{"compound": "CaCuPtO4", "space_group": "Imma", "system": "neutral Pt vacancy, 28-atom cell", "method": "SOGGA11", "remark": "doubtful: the moment doesn't fit the electron count, so bands are partly filled on this k-mesh", "total magnetization of the cell [μB]": 1.444, "largest local magnetic moment (spin contribution) [μB]": 0.156}
{"compound": "trigonal Al₆As₅Sb", "space_group": "P3m1", "system": "neutral As vacancy (site 2 of 5), 48-atom simulation cell", "method": "rev-vdW-DF2", "remark": "doubtful: the moment doesn't fit the electron count, so bands are partly filled on this k-mesh", "total magnetization of the cell [μB]": 0.719, "largest local magnetic moment (spin contribution) [μB]": 0.035}
{"compound": "orthorhombic Ga₂BN₃", "space_group": "Imm2", "system": "neutral N vacancy (next to 1 B), 30-atom simulation cell", "method": "r2SCAN", "remark": "doubtful: two programs disagree under PBEsol", "total magnetization of the cell [μB]": 0.999}
{"compound": "tetragonal Rb₂SrCdAs₂", "space_group": "P4̄m2", "system": "neutral Rb vacancy, 24-atom simulation cell", "method": "MS1", "total magnetization of the cell [μB]": 0.999, "largest local magnetic moment (spin contribution) [μB]": 0.147}